{"formula": "3R-MoS2", "sg": "R3m", "case": "interstitial Ta", "xc": "DD-RSH-CAM", "remark": "this charge state isn't settled", "nearest-neighbor Ta-S distance (charge state -1) [angstrom]": 2.34}